DFT results

We ran r2SCAN+rVV10 on the (010) face of Hf7BiSi7BO32 [Pmm2, no. 25] (remark: may be polar) and found that its γ_surf is 1.31 J/m².